Simulation summary

Crystal	Case	Theory	Remark	Result
hydroxylated hexagonal La₂O₃(0001) (10.0 OH nm⁻²)	reaction O-H* + Ta(NMe2)5 → O-Ta(NMe2)4* + HNMe2 (first ligand exchange), 1.20 nm² supercell	HSE06-D3(BJ)//r2SCAN+rVV10	not checked against measurements	binding energy before reaction (negative if bound) -1.55 eV; reaction energy after desorption of the gaseous product, relative to the separated reactants -2.05 eV; reaction energy ΔE, separated reactants → separated products, at the most favorable site found -2.14 eV; reaction energy from separated reactants to adsorbed products, before desorption -2.26 eV; product desorption energy 0.21 eV
clean (0001) face of AlN in the (2×2) aluminum-adatom phase	reaction B(C2H5)3(g) → B(C2H5)2* + C2H5* (dissociative adsorption; B(C2H5)2 goes to the Al adatom and C2H5 to the Al rest atom) at an adatom and the nearest rest atom (bare Al and bare Al), cell area 1.00 nm²	r2SCAN+rVV10	not checked against measurements	initial-state adsorption energy ΔE_ads (negative if energetically favourable) -1.40 eV; energy of reaction from isolated reactants to product -1.13 eV
Ge(100)-(2×1), with one H on each dimer atom	reaction Ge-H* + Zr(NMe2)4 → Ge-NMe2* + ZrH(NMe2)3 (ligand's swap with surface hydrogen), 1.28 nm² cell	ωB97M-V//r2SCAN+rVV10	not checked against measurements	binding energy before reaction (negative if bound) -0.81 eV; reaction energy after desorption of the gaseous product, relative to the separated reactants 0.73 eV; reaction energy from separated reactants to adsorbed products, before desorption -0.56 eV; product desorption energy 1.29 eV
hydroxylated α-cristobalite SiO₂(101) (single silanols, 4.9 OH/nm²)	reaction Zr-O-H* + TiCl4 → Zr-O-TiCl3* + HCl (next cycle's ligand exchange; following O-H* + ZrCl4 → O-ZrCl3* + HCl and then O-ZrCl3* + H2O → O-ZrCl2(OH)* + HCl and then O-ZrCl2(OH)* + H2O → O-ZrCl(OH)2* + HCl and then O-ZrCl(OH)2* + H2O → O-Zr(OH)3* + HCl; the grafted Zr is bonded to one O and one OH of the surface), cell area 1.63 nm²	RPBE//r2SCAN+rVV10	not checked against measurements	initial-state adsorption energy ΔE_ads (negative if energetically favourable) -0.33 eV; ΔE_rxn (separated reactants → separated products, best site found) 0.08 eV
adsorbate-free amorphous HfO₂	etch step *HfBr3 + HBr(g) → *HfBr3-Br + H (on 1 O), where Br is shared with Hf and Hf (HBr splitting its H-Br bond; once the site has reacted with 3 HBr), 1.19 nm² supercell	RPBE//r2SCAN+rVV10	not checked against measurements; one patch of a glass that a learned potential made	initial-state adsorption energy E_ads (negative values indicate binding) 0.12 eV
InSb(110) clean surface	reaction H2O(g) → OH* + H* (dissociative adsorption; OH goes to the In atom and H to the Sb atom) at two bonded surface atoms (bare In and bare Sb), 1.80 nm² supercell	HSE06-D3(BJ)//r2SCAN+rVV10	not checked against measurements	binding energy before reaction (negative if bound) -0.70 eV; energy of the product relative to the separated reactants 0.51 eV
bare InP(110)	reaction WF6 → WF5* + F* (dissociative adsorption), 1.47 nm² cell	rev-vdW-DF2//r2SCAN+rVV10	not checked against measurements	binding energy before reaction (negative if bound) -0.57 eV; energy of the product relative to the separated reactants -0.29 eV
otherwise clean InN(11-20)	reaction NH3(g) + Cl* → NH2* + HCl(g) (exchange with a surface group; the molecule's H atom bonds to the surface group's Cl atom, and the rest of the molecule stays on the surface) at a surface In atom, a neighbouring N bears H, 1.40 nm² cell	ωB97M-V//r2SCAN+rVV10	not checked against measurements; the reference surface relaxed to a lower form; the surface rearranged as it relaxed	binding energy before reaction (negative if bound) -1.78 eV; reaction energy after desorption of the gaseous product, relative to the separated reactants 1.37 eV